DFT results

Within r2SCAN+rVV10, V7S12 in C2/m is found to have an overall nucleus-to-nucleus thickness of the 2D sheet of 8.91 angstrom, a strain ε of the layer when freed from the bulk of 0.0 %, an interlayer d-spacing of the bulk of 11.92 angstrom and a shortest interlayer contact distance d_min of 3.54 angstrom.
Within r2SCAN+rVV10, PaHICl in R3m is found to have an overall nucleus-to-nucleus thickness of the 2D sheet of 4.11 angstrom, a strain ε of the layer when freed from the bulk of 0.0 %, an interlayer d-spacing of the bulk of 7.30 angstrom and a shortest interlayer contact distance d_min of 3.91 angstrom.
Within r2SCAN+rVV10, NiSbSe4 in P2/m is found to have an overall nucleus-to-nucleus thickness of the 2D sheet of 3.07 angstrom, an interlayer d-spacing of the bulk of 5.94 angstrom and a shortest interlayer contact distance d_min of 3.44 angstrom.
nickel selenide (NiSe) in P-3m1 was studied in r2SCAN+rVV10, where its overall nucleus-to-nucleus thickness of the 2D sheet equals 3.23 angstrom, its strain ε of the layer when freed from the bulk equals -1.2 %, its interlayer d-spacing of the bulk equals 6.15 angstrom and its shortest interlayer contact distance d_min equals 3.69 angstrom.
gallium selenide (GaSe) in P6_3mc was studied in r2SCAN+rVV10, where its overall nucleus-to-nucleus thickness of the 2D sheet equals 4.75 angstrom, its strain ε of the layer when freed from the bulk equals 0.0 %, its interlayer d-spacing of the bulk equals 8.04 angstrom and its shortest interlayer contact distance d_min equals 3.94 angstrom.
Within r2SCAN+rVV10, lithium plutonium iodide (LiPuI4) in P2/m is found to have an overall nucleus-to-nucleus thickness of the 2D sheet of 3.62 angstrom, an interlayer d-spacing of the bulk of 6.90 angstrom and a shortest interlayer contact distance d_min of 4.23 angstrom.
Within r2SCAN+rVV10, rhodium sulfide (RhS4) in P2_1/c is found to have an overall nucleus-to-nucleus thickness of the 2D sheet of 3.52 angstrom, an interlayer d-spacing of the bulk of 6.33 angstrom and a shortest interlayer contact distance d_min of 3.32 angstrom.
Within r2SCAN+rVV10, cobalt selenide (CoSe) in P-3m1 is found to have an overall nucleus-to-nucleus thickness of the 2D sheet of 3.23 angstrom, a strain ε of the layer when freed from the bulk of 0.0 %, an interlayer d-spacing of the bulk of 6.42 angstrom and a shortest interlayer contact distance d_min of 3.84 angstrom.